Simulation summary

An ordered monolayer of the amine C4H11N (R-NH2 → RNH2*, R = butyl) on clean wurtzite ZnO(10-10) slab was studied in BEEF-vdW on rev-vdW-DF2 geometries (remark: not checked against measurements; a small difference, which magnifies errors), where its ΔE_rxn per additional molecule for a coverage change from 2.98 to 3.98 nm⁻² (exothermic if negative) equals -0.9 eV and its ΔE_rxn per additional molecule for a coverage change from 3.98 to 4.47 nm⁻² (exothermic if negative) equals -0.4 eV.
An ordered monolayer of the sulfonic acid C6H6O3S (R-SO3H → RSO3* + ½ H2, R = phenyl) on unmodified tantalum (110) was studied in BEEF-vdW on rev-vdW-DF2 geometries (remark: not checked against measurements; a small difference, which magnifies errors; at one density or more, a ring has leant over, and binds through its carbons), where its ΔE_rxn per additional molecule for a coverage change from 3.72 to 4.35 nm⁻² (exothermic if negative) equals -0.8 eV.
An ordered monolayer of the phosphonic acid C8H19O3P (R-PO(OH)2 → RPO3* + H2, R = octyl) on bare Al(111) was studied in BEEF-vdW on rev-vdW-DF2 geometries (remark: not checked against measurements; a thicker slab binds a little more weakly; a small difference, which magnifies errors; at one density or more, the molecules pull a cation off the surface, and may etch it), where its ΔE_rxn per additional molecule for a coverage change from 4.15 to 4.84 nm⁻² (exothermic if negative) equals -8.0 eV.
An ordered monolayer of the thiol C2H6S (R-SH → RS* + ½ H2, R = ethyl) on unmodified rhodium (111) was studied in rev-vdW-DF2 (remark: not checked against measurements; a small difference, which magnifies errors), where its ΔE_rxn per additional molecule for a coverage change from 4.02 to 4.60 nm⁻² (exothermic if negative) equals -1.8 eV and its ΔE_rxn per additional molecule for a coverage change from 4.60 to 5.36 nm⁻² (exothermic if negative) equals -1.4 eV.
Within r2SCAN+rVV10 on rev-vdW-DF2 geometries, an ordered monolayer of the sulfonic acid C12H26O3S (R-SO3H → RSO3* + ½ H2, R = dodecyl) on unmodified copper (100) (remark: not checked against measurements; a small difference, which magnifies errors) is found to have a ΔE_rxn per additional molecule for a coverage change from 4.51 to 5.26 nm⁻² (exothermic if negative) of -2.1 eV.
An ordered monolayer of the phosphonic acid C4H11O3P (R-PO(OH)2 → RPO3H* + ½ H2, R = butyl) on bare WC(0001), ending in W was studied in rev-vdW-DF2 (remark: not checked against measurements; a small difference, which magnifies errors), where its ΔE_rxn per additional molecule for a coverage change from 3.42 to 3.90 nm⁻² (exothermic if negative) equals -4.0 eV and its ΔE_rxn per additional molecule for a coverage change from 3.90 to 4.55 nm⁻² (exothermic if negative) equals -4.2 eV.
An ordered monolayer of the thiol C8H18S (R-SH → RS* + ½ H2, R = octyl) on unmodified niobium (110) was studied in BEEF-vdW on rev-vdW-DF2 geometries (remark: not checked against measurements; a small difference, which magnifies errors), where its ΔE_rxn per additional molecule for a coverage change from 3.72 to 4.34 nm⁻² (exothermic if negative) equals -2.9 eV and its ΔE_rxn per additional molecule for a coverage change from 4.34 to 5.21 nm⁻² (exothermic if negative) equals -0.9 eV.
An ordered monolayer of the aminosilane C14H16F17NSi (O-H* + R-SiMe2(NMe2) → O-SiMe2R* + HNMe2, R = 1H,1H,2H,2H-perfluorodecyl) on Si(111), with one OH on each top Si atom was studied in r2SCAN+rVV10 on rev-vdW-DF2 geometries (remark: not checked against measurements; a small difference, which magnifies errors), where its ΔE_rxn per additional molecule for a coverage change from 2.23 to 2.61 nm⁻² (exothermic if negative) equals -0.9 eV and its ΔE_rxn per additional molecule for a coverage change from 2.61 to 3.13 nm⁻² (exothermic if negative) equals 0.4 eV.
Within rev-vdW-DF2, an ordered monolayer of the carboxylic acid C12H24O3 (R-COOH → RCOO* + H*, R = 11-hydroxyundecyl, H* on a surface anion) on bare (10-10)-oriented GaN surface (remark: not checked against measurements; a small difference, which magnifies errors) is found to have a ΔE_rxn per additional molecule for a coverage change from 2.43 to 3.04 nm⁻² (exothermic if negative) of -4.6 eV and a ΔE_rxn per additional molecule for a coverage change from 3.04 to 4.06 nm⁻² (exothermic if negative) of -3.0 eV.
An ordered monolayer of the carboxylic acid C13H23F3O2 (R-COOH → RCOO* + H*, R = 12,12,12-trifluorododecyl, H* on a surface anion) on rutile SnO2, clean (110) surface was studied in r2SCAN+rVV10 on rev-vdW-DF2 geometries (remark: not checked against measurements; sensitive to the slab's thickness; a small difference, which magnifies errors; at one density or more, not every molecule is bonded to the surface; at one density or more, protons moved, so the layer isn't quite the equation's product), where its ΔE_rxn per additional molecule for a coverage change from 3.11 to 4.66 nm⁻² (exothermic if negative) equals -1.9 eV.
Within rev-vdW-DF2, an ordered monolayer of the thiol C4H10S (R-SH → RS* + H*, R = butyl, H* on a surface anion) on clean (001) surface of monoclinic ZrO2 (remark: not checked against measurements; the surface may rebuild to a lower form; a small difference, which magnifies errors) is found to have a ΔE_rxn per additional molecule for a coverage change from 2.48 to 3.73 nm⁻² (exothermic if negative) of -1.4 eV.
An ordered monolayer of the phosphonic acid C12H27O3P (R-PO(OH)2 → RPO3H* + H*, R = dodecyl, H* on a surface anion) on α-Al2O3 (surface orientation (1-102), no adsorbates) was studied in optB88-vdW on rev-vdW-DF2 geometries (remark: not checked against measurements; a small difference, which magnifies errors; at one density or more, protons moved, so the layer isn't quite the equation's product), where its ΔE_rxn per additional molecule for a coverage change from 2.74 to 4.11 nm⁻² (exothermic if negative) equals -5.7 eV.
An ordered monolayer of the sulfonic acid C8H18O3S (R-SO3H → RSO3* + H*, R = octyl, H* on a surface anion) on bare rutile TiO2(110) was studied in rev-vdW-DF2 (remark: not checked against measurements; sensitive to the slab's thickness; a small difference, which magnifies errors), where its ΔE_rxn per additional molecule for a coverage change from 2.61 to 3.49 nm⁻² (exothermic if negative) equals -1.7 eV.
An ordered monolayer of the carboxylic acid C5H10O2 (R-COOH → RCOO* + ½ H2, R = butyl) on bare Ru(10-10) was studied in optB88-vdW on rev-vdW-DF2 geometries (remark: not checked against measurements; a small difference, which magnifies errors), where its ΔE_rxn per additional molecule for a coverage change from 3.49 to 4.36 nm⁻² (exothermic if negative) equals -2.5 eV.
Within rev-vdW-DF2, an ordered monolayer of the thiol C8H18S (R-SH → RS* + ½ H2, R = octyl) on bare tetragonal W2N(001), of the β-Mo2N type (remark: not checked against measurements; the uncoated surface has a lower, rebuilt form; a small difference, which magnifies errors) is found to have a ΔE_rxn per additional molecule for a coverage change from 3.64 to 5.46 nm⁻² (exothermic if negative) of -2.9 eV.
Within r2SCAN+rVV10 on rev-vdW-DF2 geometries, an ordered monolayer of the thiol C18H38S (R-SH → RS* + ½ H2, R = octadecyl) on bare Ti(0001) (remark: not checked against measurements; r2SCAN+rVV10's magnetism here may be an artefact; a small difference, which magnifies errors; at one density or more, without spin, though the layer may be magnetic) is found to have a ΔE_rxn per additional molecule for a coverage change from 3.85 to 4.49 nm⁻² (exothermic if negative) of -3.7 eV and a ΔE_rxn per additional molecule for a coverage change from 4.49 to 5.39 nm⁻² (exothermic if negative) of -4.8 eV.
An ordered monolayer of the alkyne C10H18 (R-C≡CH → RCC* + ½ H2, R = octyl) on unmodified nickel (111) was studied in BEEF-vdW on rev-vdW-DF2 geometries (remark: not checked against measurements; a small difference, which magnifies errors), where its ΔE_rxn per additional molecule for a coverage change from 3.85 to 4.81 nm⁻² (exothermic if negative) equals -2.1 eV and its ΔE_rxn per additional molecule for a coverage change from 4.81 to 5.50 nm⁻² (exothermic if negative) equals -0.5 eV.
An ordered monolayer of the alkyne C12H5F17 (R-C≡CH → RCC* + ½ H2, R = 1H,1H,2H,2H-perfluorodecyl) on unmodified cobalt (0001) was studied in BEEF-vdW on rev-vdW-DF2 geometries (remark: not checked against measurements; a small difference, which magnifies errors), where its ΔE_rxn per additional molecule for a coverage change from 2.72 to 3.17 nm⁻² (exothermic if negative) equals -1.6 eV and its ΔE_rxn per additional molecule for a coverage change from 3.17 to 3.81 nm⁻² (exothermic if negative) equals -2.0 eV.